Computed values

With TASK, we obtain for CdHgZn2S3Se [Cm] a computed band gap of 2.00 eV. Calculations on Hg2 S2 Se1 Te3 Zn4 [Cm] with PBEsol yield a computed band gap of 0.00 eV. Calculations on Zr2SeS [P-3m1] with SOGGA (remark: doubtful: it includes the strain energy of another functional's geometry) yield an energy of formation of -1.57 eV/atom. Calculations on CoNi5O8 [F-43m] (-1% biaxial strain in the (111) plane) with PBEsol (remark: doubtful) yield a net moment of 0.07 μB/atom.